First-principles data

Within the RPA on the spins' coupling (on r2SCAN+U's orbitals), FeCN₃H₆S₂ (P1̄, No. 2) is found to have an E_AFM − EFM (RPA) of -563 meV per magnetic atom.
Within r2SCAN+rVV10, Zn2TiTe4 (P21/m) is found to have a magnetization M of 0.00 μB/atom.
Within r2SCAN+U, IrMn₂O₆ (Pnnm, No. 58) is found to have a D_calc of 7.37 g/cm³, an energy relative to competing phases of 15 meV per atom and a DOS at the Fermi level of 0.28 per eV per atom.
Within r2SCAN meta-GGA, Ga₂ScN₃ (C2/m, No. 12) (spin-restricted) is found to have a D_calc of 6.22 g/cm³ and a cohesive energy (E_coh) of 4.83 eV atom⁻¹.